Simulation summary

## clean MgO(100) slab, surface Mg atom (bonded to 5 O, and to Cl of the adsorbate; 0.1 Å above the adsorbate-free surface's top heavy atom; one of 4 alike) beside intact adsorbed TiCl4, adsorbed at an areal density of 0.71/nm²
PBEsol ΔSCF on r2SCAN+rVV10 geometries results
remark: its lab check passed, but had no case like this; a bond of the surface opens
core-level Mg 2p3/2 binding-energy shift (relative to the substrate's own line): 0.85 eV